{"formula": "bare Au(111)", "case": "ordered monolayer of the carboxylic acid C7H6O2 (R-COOH → RCOO* + ½ H2, R = phenyl), 4.58 molecules per nm², 2 per cell", "xc": "r2SCAN+rVV10 on rev-vdW-DF2 geometries", "remark": "this kind of calculation missed its lab check; such changes were mostly too negative; without the herringbone reconstruction", "work function shift ΔΦ on coating [eV]": -0.96}
{"formula": "pristine (111) facet of Pd", "case": "ordered monolayer of the thiol C8H18S (R-SH → RS* + ½ H2, R = octyl), 4.36 molecules per nm², 2 per cell", "xc": "rev-vdW-DF2", "remark": "this kind of calculation missed its lab check; r2SCAN+rVV10's magnetism here may be an artefact; such changes were mostly too negative", "work function shift ΔΦ on coating [eV]": -1.68}
{"formula": "unfunctionalized AlN(10-10)", "case": "ordered monolayer of C6H6O (R-OH → RO* + H*, R = phenyl, H* on a surface anion), 2.59 molecules per nm², 2 per cell", "xc": "optB88-vdW on rev-vdW-DF2 geometries", "remark": "this kind of calculation missed its lab check; such changes were mostly too negative", "surface-dipole contribution to the work function change on coating (vacuum-level step, no band bending) [eV]": -0.83}
{"formula": "adsorbate-free α-Al2O3(1-102)", "case": "ordered monolayer of the alcohol C8H18O (R-OH → RO* + H*, R = octyl, H* on a surface anion), 4.11 molecules per nm², 1 per cell", "xc": "rev-vdW-DF2", "remark": "this kind of calculation missed its lab check; such changes were mostly too negative", "surface-dipole contribution to the work function change on coating (vacuum-level step, no band bending) [eV]": -0.51}
{"formula": "unfunctionalized RuAl(110)", "case": "ordered monolayer of the phosphonic acid C7H9O3P (R-PO(OH)2 → RPO3H* + ½ H2, R = benzyl), 3.19 molecules per nm², 2 per cell", "xc": "BEEF-vdW on rev-vdW-DF2 geometries", "remark": "this kind of calculation missed its lab check; r2SCAN+rVV10's magnetism here may be an artefact; such changes were mostly too negative", "work function shift ΔΦ on coating [eV]": -1.39}
{"formula": "pristine (110) facet of Cu", "case": "ordered monolayer of the carboxylic acid C5H10O2 (R-COOH → RCOO* + ½ H2, R = butyl), 4.46 molecules per nm², 2 per cell", "xc": "BEEF-vdW on rev-vdW-DF2 geometries", "remark": "this kind of calculation missed its lab check; such changes were mostly too negative; a thicker slab binds a little more weakly", "work function shift ΔΦ on coating [eV]": -0.15}
{"formula": "unfunctionalized TiN(100)", "case": "ordered monolayer of the alkyne C12H5F17 (R-C≡CH → RCC* + ½ H2, R = 1H,1H,2H,2H-perfluorodecyl), 2.8 molecules per nm², 1 per cell", "xc": "BEEF-vdW on rev-vdW-DF2 geometries", "remark": "this kind of calculation missed its lab check; such changes were mostly too negative", "work function shift ΔΦ on coating [eV]": 1.61}
{"formula": "clean wurtzite ZnO(10-10) slab", "case": "ordered monolayer of the sulfonic acid C8H18O3S (R-SO3H → RSO3* + H*, R = octyl, H* on a surface anion), 3.98 molecules per nm², 2 per cell", "xc": "r2SCAN+rVV10 on rev-vdW-DF2 geometries", "remark": "this kind of calculation missed its lab check; such changes were mostly too negative", "surface-dipole contribution to the work function change on coating (vacuum-level step, no band bending) [eV]": -0.02}
{"formula": "bare Re(0001)", "case": "ordered monolayer of the carboxylic acid C7H6O2 (R-COOH → RCOO* + ½ H2, R = phenyl), 3.81 molecules per nm², 2 per cell", "xc": "BEEF-vdW on rev-vdW-DF2 geometries", "remark": "this kind of calculation missed its lab check; such changes were mostly too negative; a ring has leant over, and binds through its carbons", "work function shift ΔΦ on coating [eV]": -1.37}
{"formula": "pristine (110) facet of Mo", "case": "ordered monolayer of the sulfonic acid C6H6O3S (R-SO3H → RSO3* + ½ H2, R = phenyl), 4.77 molecules per nm², 2 per cell", "xc": "BEEF-vdW on rev-vdW-DF2 geometries", "remark": "this kind of calculation missed its lab check; such changes were mostly too negative", "work function shift ΔΦ on coating [eV]": -2.73}
{"formula": "pristine (111) facet of Rh", "case": "ordered monolayer of the amine C4H11N (R-NH2 → RNH2*, R = butyl), 4.6 molecules per nm², 2 per cell", "xc": "rev-vdW-DF2", "remark": "this kind of calculation missed its lab check; such changes were mostly too negative", "work function shift ΔΦ on coating [eV]": -3.13}
{"formula": "bare Co(0001)", "case": "ordered monolayer of the sulfonic acid C6H6O3S (R-SO3H → RSO3* + ½ H2, R = phenyl), 4.76 molecules per nm², 2 per cell", "xc": "BEEF-vdW on rev-vdW-DF2 geometries", "remark": "this kind of calculation missed its lab check; such changes were mostly too negative", "work function shift ΔΦ on coating [eV]": -2.54}
{"formula": "pristine (111) facet of Pt", "case": "ordered monolayer of the alkyne C6H10 (R-C≡CH → RCC* + ½ H2, R = butyl), 4.28 molecules per nm², 2 per cell", "xc": "optB88-vdW on rev-vdW-DF2 geometries", "remark": "this kind of calculation missed its lab check; such changes were mostly too negative; noisy by about 0.05 eV; includes a rearrangement of the surface", "work function shift ΔΦ on coating [eV]": -2.16}
{"formula": "unfunctionalized MgO(100)", "case": "ordered monolayer of the sulfonic acid C18H38O3S (R-SO3H → RSO3* + H*, R = octadecyl, H* on a surface anion), 4.55 molecules per nm², 2 per cell", "xc": "optB88-vdW on rev-vdW-DF2 geometries", "remark": "this kind of calculation missed its lab check; such changes were mostly too negative", "surface-dipole contribution to the work function change on coating (vacuum-level step, no band bending) [eV]": 1.30}
{"formula": "diamond(111), with one H on each top C atom", "case": "ordered monolayer of the alkyne C6H10 (C-H* + R-C≡CH → C-CH=CHR*, R = butyl), 3.65 molecules per nm², 1 per cell", "xc": "BEEF-vdW on rev-vdW-DF2 geometries", "remark": "this kind of calculation missed its lab check; such changes were mostly too negative", "surface-dipole contribution to the work function change on coating (vacuum-level step, no band bending) [eV]": -0.44}
{"formula": "bare NiAl(110)", "case": "ordered monolayer of the thiol C11H24S (R-SH → RS* + ½ H2, R = undecyl), 4.33 molecules per nm², 1 per cell", "xc": "rev-vdW-DF2", "remark": "this kind of calculation missed its lab check; such changes were mostly too negative", "work function shift ΔΦ on coating [eV]": -1.23}
{"formula": "bare hexagonal La2O3(0001)", "case": "ordered monolayer of the sulfonic acid C10H5F17O3S (R-SO3H → RSO3* + H*, R = 1H,1H,2H,2H-perfluorodecyl, H* on a surface anion), 3.74 molecules per nm², 2 per cell", "xc": "r2SCAN+rVV10 on rev-vdW-DF2 geometries", "remark": "this kind of calculation missed its lab check; such changes were mostly too negative; includes a rearrangement of the surface", "surface-dipole contribution to the work function change on coating (vacuum-level step, no band bending) [eV]": 1.22}
{"formula": "H-passivated Si(110) surface with one H per top-layer Si", "case": "ordered monolayer of the alkyne C6H10 (Si-H* + R-C≡CH → Si-CH=CHR*, R = butyl), 3.19 molecules per nm², 2 per cell", "xc": "rev-vdW-DF2", "remark": "this kind of calculation missed its lab check; such changes were mostly too negative", "surface-dipole contribution to the work function change on coating (vacuum-level step, no band bending) [eV]": -0.75}
{"formula": "bare Ni(111)", "case": "ordered monolayer of the thiol C6H6S (R-SH → RS* + ½ H2, R = phenyl), 3.21 molecules per nm², 1 per cell", "xc": "optB88-vdW on rev-vdW-DF2 geometries", "remark": "this kind of calculation missed its lab check; such changes were mostly too negative; noisy by about 0.05 eV; a ring has leant over, and binds through its carbons", "work function shift ΔΦ on coating [eV]": -1.54}
{"formula": "bare RuO2(110)", "case": "ordered monolayer of the phosphonic acid C8H19O3P (R-PO(OH)2 → RPO3H* + H*, R = octyl, H* on a surface anion), 5.1 molecules per nm², 2 per cell", "xc": "BEEF-vdW on rev-vdW-DF2 geometries", "remark": "this kind of calculation missed its lab check; r2SCAN+rVV10's magnetism here may be an artefact; such changes were mostly too negative; not every molecule is bonded to the surface; protons moved, so the layer isn't quite the equation's product; without spin, though the layer may be magnetic", "work function shift ΔΦ on coating [eV]": -0.60}
{"formula": "pristine (110) facet of Nb", "case": "ordered monolayer of the phosphonic acid C4H11O3P (R-PO(OH)2 → RPO3H* + ½ H2, R = butyl), 5.21 molecules per nm², 2 per cell", "xc": "BEEF-vdW on rev-vdW-DF2 geometries", "remark": "this kind of calculation missed its lab check; such changes were mostly too negative", "work function shift ΔΦ on coating [eV]": -2.41}
{"formula": "unfunctionalized GaN(10-10)", "case": "ordered monolayer of the phosphonic acid C18H39O3P (R-PO(OH)2 → RPO3H* + H*, R = octadecyl, H* on a surface anion), 3.04 molecules per nm², 1 per cell", "xc": "BEEF-vdW on rev-vdW-DF2 geometries", "remark": "this kind of calculation missed its lab check; such changes were mostly too negative; protons moved, so the layer isn't quite the equation's product", "surface-dipole contribution to the work function change on coating (vacuum-level step, no band bending) [eV]": 0.65}